First-principles data

Calculations on Ni substituting for Al at the (101)[010] symmetric tilt grain boundary in θ-CuAl2 (substituting on the most open Al site, one solute atom per 0.92 nm²) with r2SCAN (remark: not checked against measurements; a lower structure of the clean boundary exists; the solute relaxes over 1 Å off that site) yield a segregation energy from a substitutional site in bulk CuAl2 (negative if bound) of -0.14 eV.